First-principles data

## hydroxylated (0001) surface of α-Al2O3 at a bridging OH coverage of 15.3 nm⁻², band of the O-H stretch of weakly hydrogen-bonded OH bonded to two Al (one mode per cell) at the reacting site before the step O-MoCl4* + H2O → O-MoCl3(OH)* + HCl (earlier: MoCl5 binds at O-H and loses Cl as HCl), cell covering 1.4 square nanometres
GGA-PBEsol results
remark: not checked against measurements
per-cell infrared absorption intensity for light polarized normal to the surface: 130 km/mol

## (101) surface of α-cristobalite SiO2 with 4.9 Q³ silanols/nm², band of the Si-O stretch of OH bonded to Si (mixed with the bend of OH bonded to Si; motion of the slab's own bonds; the lower in wavenumber of 2 such; one mode per cell) at the reacting site after the step Hf-O-H* + ZrCl4 → Hf-O-ZrCl3* + HCl (earlier: HfCl4 binds at O-H and loses Cl as HCl, then H2O replaces the grafted group's Cl with OH, releasing HCl (three times)), cell covering 1.6 square nanometres
r2SCAN+rVV10 results
remark: not checked against measurements; the product may have lower forms
per-cell infrared absorption intensity for light polarized normal to the surface: 2.1 km/mol

## β-Si3N4(10-10) (NH2: 4.5 nm⁻², NH: 4.5 nm⁻²), band of the N-H stretch of hydrogen-bonded NH2 bonded to Hf and Si (one mode per cell) at the reacting site after the step N-H* + Hf(NMe2)4 → N-Hf(NMe2)3* + HNMe2, cell covering 1.3 square nanometres
r2SCAN+rVV10 results
remark: not checked against measurements; the product may have lower forms
per-cell infrared absorption intensity for light polarized normal to the surface: 1.4 km/mol

## TiN(111) with one monolayer of O continuing the lattice at the next N sites, every third O carrying H, band of the rock of CH3 bonded to Si (the highest in wavenumber of 3 such; 3 modes per cell) at the reacting site after the step O-H* + SiMe3(NMe2) → O-SiMe3* + HNMe2, cell covering 0.9 square nanometres
r2SCAN+rVV10 results
remark: not checked against measurements; an idealized termination; the product may have lower forms
per-cell infrared absorption intensity for light polarized normal to the surface: 88 km/mol

## H/Si(001)-(2×1) (fully covered apart from the reacting sites), band of the antisymmetric deformation of SiH3 bonded to Ge (2 modes per cell) at the reacting site after the step SiH3CH3(g) → SiH3* + CH3* (at the two atoms of one dimer (bare Ge and bare Ge)), cell covering 2.4 square nanometres
GGA-PBEsol results
remark: not checked against measurements; the product may have lower forms
per-cell infrared absorption intensity for light polarized normal to the surface: 1.2 km/mol

## hydroxylated monoclinic HfO2(-111) slab carrying 2.3 bridging and 2.3 terminal OH groups per square nanometer, band of the scissor of CH2 bonded to two C (mixed with the antisymmetric deformation of CH3 bonded to C; one mode per cell) at the reacting site after the step O-H* + Si(nPr)Cl3 → O-Si(nPr)Cl2* + HCl, cell covering 1.3 square nanometres
r2SCAN+rVV10 results
remark: not checked against measurements; the product may have lower forms
per-cell infrared absorption intensity for light polarized normal to the surface: 0.2 km/mol

## amorphous InGaZnO4 with a surface OH density of 6.9 nm⁻², band of the O-H stretch of hydrogen-bonded OH bonded to two Zn (one mode per cell) at the reacting site after the step O-H* + WF6 → O-WF5* + HF, cell covering 1.2 square nanometres
rev-vdW-DF2 results
remark: not checked against measurements; one small patch, and a learned potential made the glass; the product may have lower forms
per-cell infrared absorption intensity for light polarized normal to the surface: 66 km/mol

## clean (0001) surface of ruthenium, band of the C-C stretch of CH bonded to two C and Ru (mixed with the bend of CH bonded to two C and Ru; the highest in wavenumber of 4 such; one mode per cell) at the reacting site after the step C5H5* → C5H4* + H* (earlier: Cp is adsorbed alone), cell covering 1.0 square nanometres
GGA-PBEsol results
remark: not checked against measurements; the product may have lower forms
per-cell infrared absorption intensity for light polarized normal to the surface: 0.0 km/mol

## AlN(10-10) with 1 ML NH2 atop surface Al and 1 ML H atop surface N (one per site), band of the Al-N stretch of NH2 bonded to Al (2 modes per cell) at the reacting site after the step N-H* + Hf(NMe2)4 → N-Hf(NMe2)3* + HNMe2, cell covering 0.9 square nanometres
GGA-PBEsol results
remark: not checked against measurements; the product may have lower forms; rough, from few k-points
I_IR per cell (in-plane, x + y): 8.3 km/mol

## (2×1)-reconstructed Ge(100) surface with each dimer atom capped by a single H, band of the C-C stretch of CH3 bonded to C (mixed with the rock of CH3 bonded to C; N-C stretch of CH2 bonded to C and N; the lower in wavenumber of 2 such; 3 modes per cell) at the reacting site after the step Ge-H* + Hf(NEtMe)4 → Ge-Hf(NEtMe)3* + HNEtMe, cell covering 1.3 square nanometres
r2SCAN+rVV10 results
remark: not checked against measurements; the product may have lower forms
per-cell infrared absorption intensity for light polarized normal to the surface: 9.1 km/mol